Computed values

crystal; symmetry; functional; computed band gap Eg [eV]
Ru7RhNi2; No. 156; WC; 0.00